Q: What does rev-vdW-DF2 give for monoclinic ZrLiCsBr4Cl2 (C2, monoclinic)?
A: The formation enthalpy is -1.91 eV per atom.

Q: What does DFT-PBEsol give for Ta5Mo (P-3m1)?
A: The compression modulus is 217 GPa.

Q: What does DFT-PBEsol give for scheelite SrWO4 (I41/a) (+1.6% uniaxial strain along [110])?
A: The calculated bandgap is 4.40 eV.

Task: estimate the r2SCAN+SOC result for monoclinic Ca-Au-Ga compound Ca2AuGa3 (Cm, monoclinic) (uniaxial [001] strain of -2.4%).
Answer: average DOS within approximately ±0.2 eV of the Fermi level 0.344 states/eV per atom, strain energy per atom 3.314 meV/atom and σ_uniaxial (tensile > 0) -2.212 GPa